Simulation summary

crystal  space group  functional  result
MgNa2Po2  #72  r²SCAN shifted to the HSE06 gap + SOC  refractive index at 589 nm for light polarized along a 2.85; refractive index along the b axis at 589 nm 2.81; n (E ∥ c, λ = 589 nm) 2.82
NaCdPuCl6  P-31c  r²SCAN+rVV10 shifted to the HSE06 gap  index of refraction at 589 nm for light polarized perpendicular to the c-axis 1.73; n (E ∥ c, λ = 589 nm) 1.69
C14H20FNOS  #4  r²SCAN+rVV10 shifted to the HSE06 gap  index of refraction at 589 nm almost perpendicular to the ab-plane 1.63; principal refractive index at 589 nm (7° from a) 1.73; refractive index along the b axis at 589 nm 1.73
RbGe2Cl5  #63  r²SCAN+rVV10 shifted to the HSE06 gap  refractive index at 589 nm for light polarized along a 2.71; refractive index along the b axis at 589 nm 2.00; n (E ∥ c, λ = 589 nm) 2.26
AgBiSF2  Cmcm  r²SCAN shifted to the HSE06 gap  refractive index at 589 nm for light polarized along a 2.37; refractive index along the b axis at 589 nm 2.42; n (E ∥ c, λ = 589 nm) 2.18
GaNdO3  #62  r²SCAN shifted to the HSE06 gap  refractive index at 589 nm for light polarized along a 2.07; refractive index along the b axis at 589 nm 2.05; n (E ∥ c, λ = 589 nm) 2.08
BaNa2Rb2Sb2  #166  r²SCAN+rVV10 shifted to the HSE06 gap  index of refraction at 589 nm for light polarized perpendicular to the c-axis 3.09; n (E ∥ c, λ = 589 nm) 2.85
InFeRbF6  #5  r²SCAN+U shifted to the HSE06 gap  RI at 589 nm (3° from the c axis) 1.43; refractive index along the b axis at 589 nm 1.44; refractive index at 589 nm for light polarized almost perpendicular to the bc plane 1.44
KTlSn2Br6  R3  r²SCAN+rVV10 shifted to the HSE06 gap  index of refraction at 589 nm for light polarized perpendicular to the c-axis 2.31; n (E ∥ c, λ = 589 nm) 2.21
HgLi4Sb2  #166  r²SCAN+rVV10 shifted to the HSE06 gap  index of refraction at 589 nm for light polarized perpendicular to the c-axis 2.58; n (E ∥ c, λ = 589 nm) 4.96
TiCsPS5  #2  r²SCAN+rVV10 shifted to the HSE06 gap  principal refractive index at 589 nm (29° from a) 2.38; RI at 589 nm (40° from the c axis) 2.59; refractive index for 589 nm light polarised at an angle of 3° to the b-axis 2.91
PaBa2K3S6  #12  r²SCAN+rVV10 shifted to the HSE06 gap  refractive index along c* at a wavelength of 589 nm 2.09; refractive index along the b axis at 589 nm 2.17; refractive index at 589 nm for light polarized along a 2.17